DFT results

- Ti4CoZn3 (P4/mmm), neutral Ti vacancy (next to 4 Co, 6 Ti and 4 Zn), 32-atom cell: r2SCAN meta-GGA (remark: doubtful: a missing or small moment may come from starting with too little spin, or none) density of states within about 0.4 eV of the Fermi energy 0.865 states/eV per atom
- L10 NiFe (P4/mmm), Pd substituting for Fe, 25% Pd: r2SCAN meta-GGA density of states within about 0.4 eV of the Fermi energy 0.591 states/eV per atom, spin polarisation in the vicinity of the Fermi level -57.46 %, total spin magnetic moment of the cell 12.39 μB, maximum site-projected spin moment 3.261 μB
- V5Ga2Si (I4/mcm): WC density of states within about 0.4 eV of the Fermi energy 0.632 states/eV per atom
- TaNb5Mo6 (C2/m), Nb-site Ti (TiNb) (site 3 of 3), on 1 of 10 sublattice sites: HSE06 hybrid DFT density of states within about 0.4 eV of the Fermi energy 0.685 states/eV per atom